Computed values

HSE predicts that an oxygen-on-nitrogen antisite defect in sinoite (Si2N2O) (net spin 0 μB at charge -1 and 1 μB at charge -2, in a metastable form at charge -2) (remark: one charge is never the lowest (negative U); one charge would lose its carrier to a band; such barriers missed their lab check, and real ones can be far lower) has a classical capture barrier from the configuration-coordinate curves (electron capture at charge -1) of 0.46 eV.

B3LYP-D4/C-PCM predicts that the second transition state in the aqueous oxidation of the Ge-Ge bond of Ge(OGeH3)3-GeH3 (a cluster model of germanium under its native oxide) by H2O2 (3 further explicit waters, etchant at 1 mol/L, multistep oxidation; at this point: Ge-O forms, Ge-Ge breaks, O-O breaks and H transfer) has a Ge-Ge distance (bond to the leaving group) of 2.544 Å and a magnitude of the imaginary frequency of 442 cm-1.

rev-vdW-DF2 predicts that an ordered monolayer of the amine C4H11N (R-NH2 → RNH2*, R = butyl) on bare Rh(111) (4.6 molecules per nm², 2 per cell) (remark: not checked against measurements) has a reaction energy per molecule (from the uncoated surface and the gas, negative if favourable) of -1.27 eV, a reaction energy per area (from the uncoated surface and the gas, negative if favourable) of -5.8 eV/nm² and a work function of the uncoated surface of 5.46 eV.

rev-vdW-DF2//r2SCAN+rVV10 predicts that the etch step (*Ge)3Ge• + BCl3(g) → (*Ge)3GeCl + BCl2(g) (the dangling bond taking Cl from BCl3) on Ge(111) surface with each topmost Ge atom bonded to one H atom (1.25 nm² cell) (remark: not checked against measurements; a state is metallic, and so sensitive to the k-mesh) has an adsorption energy before reaction (negative if bound) of -0.84 eV.

r2SCAN+rVV10//rev-vdW-DF2 gives dissociation of adsorbed NiCl2 into adsorbed NiCl and adsorbed Cl on Ni-terminated δ-Ni2Si(100), axes ordered b < a < c, at a N(CH3)2 precoverage of 3.8 nm⁻² (1.05 nm² cell) (remark: this method puts whole depositions too far uphill; the surface itself rearranges; the layer rearranges into a higher form than its reference, and a lower one may exist; may include the slab's own magnetism) a reaction energy (each species adsorbed separately) of -0.77 eV.

HSE06 on r2SCAN geometries gives fluorine-doped GeO2 in the rutile (P42/mnm) structure (F on 3.12% of O sites, 2.2×10²¹ F atoms per cm³) (periodic array of neutral dopants, at the undoped r2SCAN lattice, no spin-orbit coupling) (remark: not checked against measurements) a shift of the valence band edge on doping (aligned at the host's cores) of -0.096 eV, a spectral weight kept by the valence band edge of 97 %, a share of the valence band edge on F of 0.4 %, a shift of the conduction band edge on doping (aligned at the host's cores) of -0.365 eV, a spectral weight kept by the conduction band edge of 98 % and a share of the conduction band edge on F of 0.8 %.

r2SCAN on r2SCAN+rVV10 geometries gives a Cl atom (bonded to Al, and to Zr of the surface; one of 2 alike) of intact adsorbed AlCl3 on pristine (-111) facet of m-ZrO2 (coverage 0.75 per nm²) (remark: at best metastable, as a reacted form is lower) a Bader charge of Cl (ground state) of -0.78 e, a Bader charge of Cl (with the core hole, counting its charge) of 0.00 e and an adsorbate's gain of Bader electrons with the core hole (which overstates the charge transfer) of 0.16.

rev-vdW-DF2 gives TiN(100) with H in place of one Ti atom 2.2 Å below the surface (H sits at the side of the vacancy, whose formation is included) (remark: this method missed its lab check on pure metals) a substitution energy (H taken from gaseous ½ H2, Ti returned to solid Ti) of 3.44 eV.

DD-PBE0 on HSE06 geometries predicts that a calcium atom occupying an yttrium lattice site paired with a calcium atom occupying an yttrium lattice site in C-type Y2O3 (charge -1, spin 1/2, on the Y site with 6 O at a mean 2.28 Å and the Y site with 6 O at a mean 2.28 Å, about C1 symmetry, nucleus: Ca with 6 O at 2.30 to 2.49 Å, part of the defect, 2.49 Å from the atom with the most spin) (remark: this charge is never the stable one) has a quadrupole coupling eQVzz/h of ⁴³Ca of -4.08 MHz and a net spin on the atom (in its Voronoi cell) of -0.003 electrons.

r²SCAN predicts that the W_Al substitutional defect at the coincidence interface between Al3Sc(111) and O-terminated SiO2(0001) (α-quartz) (substituting on the most compressed Al site, one solute atom per 0.87 nm², matched at 3:4 surface cells, rotated by 30°, SiO2 strained by 1.7% and 1.7%) (remark: not checked against measurements; an idealized interface, with no sites tried inside the SiO2; the partner has distorted; a lower structure may exist) has a segregation energy from a substitutional site in bulk Al3Sc (negative if bound) of 0.86 eV.

CCSD(T)//ωB97X-D3(BJ) predicts that gaseous MoCp(NH2)2 (name: diamido(cyclopentadienyl)molybdenum) (remark: not checked against measurements; a ground state's spin is unsure; spin-contaminated) has a vertical ionization energy of 6.16 eV.

DD-PBE0 predicts that amorphous gallium zinc oxide (Ga:Zn = 2:1 in atomic ratio) with interstitial oxygen (at a site where it rests at charge 0 as a peroxide ion, with O bonded to Ga at 1.95 Å, Zn at 2.03 Å, Ga at 2.03 Å, and O bonded to Ga at 1.99 Å, Zn at 2.22 Å) (remark: a learned potential made the glass; not checked against measurements, and a related check on crystals missed; a single hole may be bound too weakly; one site in one model; includes a lasting rearrangement of the glass; a lower form of another sort isn't counted) has an effective correlation energy U of -1.34 eV.

DD-r2SCAN gives a selenium atom occupying an oxygen lattice site in B4 ZnO (net spin 1 μB at charge +1 and 0 μB at charge 0) (remark: such values missed their lab check) a vertical emission energy if radiative (electron capture at charge +1) of 1.98 eV, a vertical photoionization energy (electron release from charge 0) of 3.21 eV, a vertical emission energy if radiative (hole capture at charge 0) of 0.14 eV and a vertical photoionization energy (hole release from charge +1) of 1.37 eV.

DD-PBE0 on HSE06 geometries predicts that substitutional zinc in diamond (C) (charge -1, spin 1/2, about C3v symmetry, nucleus: C with 4 C at 1.53 to 1.54 Å, 3.73 Å from the atom with the most spin, mean of 3 alike) has an isotropic ¹³C hyperfine coupling a of 4.65 MHz, an axial ¹³C hyperfine coupling b (A∥ = a + 2b) of 1.12 MHz and a net spin on the atom (in its Voronoi cell) of 0.007 electrons.

rev-vdW-DF2 gives the reaction HfCp2Cl2* + H* → HfCp2Cl* + HCl* on Si-terminated HfSi(210) (axes b < c < a) (remark: this method missed its lab check; freeing the products takes more than this barrier; no saddle, and the path may rise further; a reactant or product has no intact minimum) an energy of the proposed path's top above the separately adsorbed reactants of 1.60 eV.

RPBE on r2SCAN geometries gives Ti impurity in HfC (space group #225) (rich limits set by the pure elements or spontaneous vacancies, ignoring other compounds) (remark: the same calculation in r2SCAN missed its lab check; this route is in doubt) an equilibrium activation energy of diffusion by Hf vacancies, from its most stable site (Hf-rich) of 12.11 eV and an equilibrium activation energy of diffusion by Hf vacancies, from its most stable site (C-rich) of 10.99 eV.

LAK on r2SCAN geometries predicts that an O atom (bonded to 1 In, 1 Ga and 1 Zn; 3.48 Å from the defect) at an O vacancy holding one H (charge -1; as H on metal; the missing O was bonded to 1 In, 1 Ga and 1 Zn; nearest metals Ga at 1.5 Å, Zn at 1.7 Å, In at 2.3 Å, Zn at 3.0 Å and Zn at 3.3 Å) in underdense amorphous InGaZnO4 of density 5.24 g/cm³ (remark: such values missed their lab check; a learned potential made the glass; it may ionize in a larger cell; metals trap two of the electrons, and in HSE06 such forms are almost never as stable as charge +1) has a quadrupole coupling C_Q of ¹⁷O of 4.31 MHz.

binary-encounter-Bethe (BEB) theory on G0W0 levels//ωB97X-D3(BJ) gives gaseous LaCl2(NCO) (name: dichloro(isocyanato)lanthanum) (remark: not checked against measurements) a total electron-impact ionization cross section at 100 eV of 16.4 Å², a total electron-impact ionization cross section at 200 eV of 13.0 Å², a total electron-impact ionization cross section at 500 eV of 7.60 Å² and a total electron-impact ionization cross section at 1000 eV of 4.60 Å².

rev-vdW-DF2 predicts that CH3CHI(ads) → CH2CHI(ads) + H(ads) on the Pt(111) surface has a C-H distance in the transition state (breaking bond) of 1.54 Å, a magnitude of the transition state's imaginary frequency (rigid slab) of 815 cm-1, a net Bader charge on the adsorbate in the transition state of 0.30 e and a zero-point correction to the forward barrier of -0.14 eV.

PBEsol on HSE06 geometries predicts that a lanthanum atom occupying an aluminum lattice site paired with a magnesium atom occupying an aluminum lattice site in α-Al2O3 (space group #167) (charge 0, spin 1/2, about C1 symmetry, nucleus: Al with 6 O at 1.79 to 2.00 Å, 1.97 Å from the atom with the most spin) has a quadrupole coupling eQVzz/h of ²⁷Al of 4.37 MHz and a net spin on the atom (in its Voronoi cell) of -0.005 electrons.

harmonic transition-state theory on RPBE//rev-vdW-DF2 predicts that the reaction MoCp(CO)2(NO)* → Mo(cyclo[CCHCHCHCH])(CO)2(NO)* + H* on Mo(110) precovered with 6.8 O per nm² (1.75 nm² cell) (remark: an adsorbed state may be short-lived; the barrier may be too high, as the path starts above the reactants' lowest state; may be too fast, as any rise to the separated fragments isn't counted) has a log10 of the forward rate constant in s⁻¹ (200 °C) of -5.0, a log10 of the forward rate constant in s⁻¹ (300 °C) of -1.7 and a log10 of the forward rate constant in s⁻¹ (400 °C) of 0.6.

PBEsol ΔSCF on r2SCAN+rVV10 geometries gives a C atom (in C2H6Al; bonded to 3 H and Al; one of 2 alike) of the adsorbed product of the step AlHMe2 → AlMe2* + H* on bare Cu(111) (coverage 1.14 per nm²) (remark: not checked against measurements; the product may have lower forms) a core-level C 1s binding-energy shift (relative to C bonded to 3 H and Al in gaseous AlHMe2, after adding the adsorbate-free surface's work function) of -1.75 eV.

DD-r2SCAN predicts that Li on Mg's site next to Sc on Mg's site in MgO (space group Fm-3m) (in its lowest form at each charge) (remark: not checked against measurements) has a transition level above valence band (+1/0) of 1.03 eV, a pressure coefficient of the transition level's height above the valence band (+1/0) of -12 meV/GPa and a pressure coefficient of the transition level's depth below the conduction band (+1/0) of 77 meV/GPa.

r2SCAN ΔSCF on r2SCAN+rVV10 geometries predicts that an N atom (bonded to 3 C; one of 2 alike) of intact adsorbed 1,3-dimethylimidazol-2-ylidene on bare Co(0001) surface (coverage 1.19 per nm²) (remark: its lab check passed, but had no case like this; the hole is probably overscreened in this small cell) has a core-level N 1s binding energy (from the Fermi level, calibrated to one measured line) of 400.64 eV.